crystal  symmetry  system  method  remark  surface energy γ [J/m^2]
Ag₂ClBr  Fmm2  (100) face, 16.8 Å slab  PET-MAD-S 1.6 (machine-learned potential)  -  0.10
AuCu₅Sn₆  P3̄1m  (112̄0) face, 3.6 Å slab  PET-OMat-S (machine-learned potential)  -  0.61
IrRhZnSi  F4̄3m  (110) face, 10.4 Å slab  PET-MAD-S 1.6 (machine-learned potential)  -  1.59
Li₄SSe  P4/mmm  (101) face, 16.7 Å slab  WC  doubtful: it includes the strain energy of another functional's geometry  0.35
Ti₈Nb  I4/mmm  (110) face, 18.4 Å slab  r2SCAN meta-GGA  -  1.81
Cs₂TlVSe₄  I4̄2m  (001) face, 11.5 Å slab  PET-OMAD-S+D3(BJ) (machine-learned potential)  -  0.42
Ga₂BP₃  P3m1  (112̄0) face, 7.3 Å slab  WC  doubtful: it includes the strain energy of another functional's geometry  0.69
Au₃CuIn  P2₁/c  (001) face, 8.3 Å slab  r2SCAN+SOC  doubtful: it includes the strain energy of another functional's geometry  0.90
Hf₂InC  R3m  (112̄0) face, 8.2 Å slab  HSE06 hybrid DFT  doubtful: it includes the strain energy of another functional's geometry  2.34
GaAl₃AsSb₃  P3m1  (112̄0) face, 6.4 Å slab  r2SCAN+SOC  doubtful: it includes the strain energy of another functional's geometry  0.57
InBiTe₂  R3m  (112̄0) face, 8.8 Å slab  HSE06 hybrid DFT  -  0.21
Ta₂TiO₆  P4₂/mnm  (001) face, 13.3 Å slab  DFT (PBEsol)  doubtful  1.48
PdNi2Al3  P4/mmm  (101) surface, 11.1 Å film  MS0  doubtful: it includes the strain energy of another functional's geometry  2.23
Ni₂AgCuIn₈  P422  (110) face, 13.9 Å slab  MACE-MPA-0 (machine-learned potential)  -  0.53
Pt₅Pd  P4/mmm  (110) face, 3.9 Å slab  EAM (force field)  -  2.26
HgN2  C2/m  (010) surface, 8.7 Å film  HSE03  doubtful: it includes the strain energy of another functional's geometry  -0.02
Cd₂SnO₄  Pbam  (110) face, 9.7 Å slab  HSE06 hybrid DFT  -  1.11
SrOs2O6  P-31m  (10-11) surface, 13.6 Å film  vdW-DF3-opt2  doubtful: it includes the strain energy of another functional's geometry  0.92
Hf₂Ni₄ZnIn  P3̄m1  (101̄0) face, 3.6 Å slab  HSE06 hybrid DFT  doubtful: it includes the strain energy of another functional's geometry  2.36
Zr₃FeN  Cmcm  (110) face, 9.3 Å slab  r2SCAN meta-GGA  -  2.07
ZrTi₂Nb₆  C2/m  (110) face, 8.3 Å slab  HSE12s+SOC  doubtful: it includes the strain energy of another functional's geometry  2.31
LiZrRhPb  F4̄3m  (110) face, 9.2 Å slab  rMS-RPBEl  doubtful: it includes the strain energy of another functional's geometry  1.44
CaAs  P6̄2m  (101̄0) face, 18.0 Å slab  r2SCAN meta-GGA  -  0.96
Sc₃RhCu₂  P3̄m1  (101̄0) face, 7.8 Å slab  r2SCAN meta-GGA  -  1.66